compound & space group & functional & remark & energy of mixing from Li2SnO3 and Li2TiO3 in the Cmmm structure [meV/atom] \\
\hline
monoclinic Li$_{4}$TiSnO$_{6}$ & #12 & r2SCAN+D3(BJ)-ATM & doubtful: the cell and its end members may not have kept one structure & 23.41 \\